Simulation summary

Task: estimate the one-shot HSE06 on r2SCAN+rVV10 orbitals and geometries result for a free-standing (101) film of 12 cation layers cut from polar orthorhombic (Pca21) HfO2 (polar axis c, bare) (remark: not checked against measurements; it may have no barrier to the lower form; only metastable; the k-mesh can miss a band edge).
Answer: ionization potential of the positively poled surface 3.43 eV, ionization potential (IP) of the negative polar face 7.54 eV, P+ surface electron affinity 1.60 eV, electron affinity of the negative polar surface 5.71 eV and calculated bandgap (counting any surface states) 1.83 eV

Task: estimate the binary-encounter-Bethe (BEB) theory on Hartree-Fock orbitals with an ωB97M-V threshold result for gaseous Ru(C4H6) (name: (butadiene)ruthenium) (remark: not checked against measurements; Hartree-Fock's electronic state may differ from DFT's).
Answer: total electron-impact ionization cross section at 8 eV 0.404 Å², total electron-impact ionization cross section at 10 eV 1.25 Å², total electron-impact ionization cross section at 12 eV 2.66 Å², total electron-impact ionization cross section at 15 eV 4.87 Å², total electron-impact ionization cross section at 20 eV 8.46 Å² and total electron-impact ionization cross section at 30 eV 13.3 Å²

Task: estimate the rev-vdW-DF2 result for the reaction Ir(cyclo[CCHCHCHCH])* → Ir* + cyclo[CCHCHCHCH]* on Si-terminated IrSi(011) (axes b < a < c) (remark: this method missed its lab check; the saddle has no imaginary mode on a rigid slab).
Answer: ETS − EIS, with the adsorbed reactant as initial state 1.57 eV

Q: What does LAK on r2SCAN geometries give for an O atom (neighbours Ga at 1.82 Å (which has 4 O), Zn at 2.01 Å (4 O), In at 2.06 Å (4 O); 2.95 Å from the defect) at an O vacancy (charge +1; the missing O was bonded to 3 In and 1 Ga; nearest metals In at 2.1 Å, In at 2.2 Å, In at 2.3 Å, Ga at 2.3 Å and Ga at 3.3 Å) in InGaZnO4 with an amorphous structure (remark: not checked against measurements; a learned potential made the glass; it may ionize in a larger cell; this form is never the stable one in HSE06)?
A: The isotropic ¹⁷O hyperfine constant a_iso is -35.7 MHz, the ¹⁷O HFC tensor principal value of least magnitude is -27.2 MHz, the principal ¹⁷O HFCC (middle in magnitude) is -27.6 MHz and the principal value of A(¹⁷O) with the largest magnitude is -52.2 MHz.